H atom adsorbed on Ir(111) at a F precoverage of 7.8 nm⁻², lateral cell area: 1.03 nm² / rev-vdW-DF2 / nearest-neighbour H_ads–Ir_surf distance: 1.60 Å